Simulation summary

With r2SCAN meta-GGA, we obtain for AcIr3Ga2 (space group P6/mmm) a net moment of 0.00 μB/atom.